According to PBEsol, CuW8 [I4/mmm, No. 139] has a density of states within about 0.2 eV of the Fermi level of 0.756 states/eV per atom.
At the r²SCAN level, FeMo6Nb8Ni [Fmmm, No. 69] (at 12 GPa) shows a density of states within about 0.4 eV of the Fermi level of 0.709 states/eV per atom.